{"compound": "Ta5C3P2", "space_group": "R-3m", "method": "r2SCAN", "calculated bandgap [eV]": 0.0}
{"compound": "Sr4CaO5", "space_group": "I4/m", "method": "rigid-ion Morse (force field)", "remark": "without LO-TO splitting", "highest optical phonon frequency at Γ [cm⁻¹]": 436}
{"compound": "HfNb3In2", "space_group": "P1", "system": "-2% isotropic strain within the (001) plane", "method": "SevenNet-l3i5 (machine-learned potential)", "volume [Å³/atom]": 20}
{"compound": "elemental sulfur (S)", "space_group": "P3_221", "system": "at a pressure of 1 GPa", "method": "GLLB-SC", "direction-averaged hole mass mh (harmonic mean) [m_0]": 1.627}